DFT results

Q: What does r²SCAN+rVV10 give for the etch step SOCl2(g) → Cl (on 1 Ti) + SOCl (on 1 O and 1 Ti) (SOCl2 breaking its S-Cl bond) on clean (110) facet of rutile-structured TiO₂ (1.15 nm² slab cell) (remark: not checked against measurements; sensitive to the slab's thickness)?
A: The reaction barrier with respect to the adsorbed reactant is 0.24 eV, the ETS − E_separated reactants is -0.81 eV, the activation energy of the reverse reaction is 1.32 eV and the overall energy barrier (largest energy rise from any state to any later state) is 0.24 eV.

Task: estimate the transition-state theory on rev-vdW-DF2//r²SCAN+rVV10 result for the reaction HfCl4 → HfCl3* + Cl* at a full inhibitor layer of tris(dimethylamino)(methyl)silane (bound by SiMe(NMe2)3 → SiC5H15N2* + C2H6N*; 1.3 per nm²) on clean (110) facet of W (supercell area 1.48 nm², p_gas = 10 Pa) (remark: not checked against measurements; a higher saddle may lie on the way; from a constrained structure, not a true saddle; the inhibitors move aside, over an unknown barrier; the top may be a constrained point on the way into the layer; with estimated vibrations).
Answer: Arrhenius activation energy for reaction from the adsorbed state (250 °C) 0.73 eV, lg(k/s⁻¹) for the reaction starting from the adsorbed state, 250 °C 4.2 and log10 of the reactive sticking coefficient at 250 °C -9.5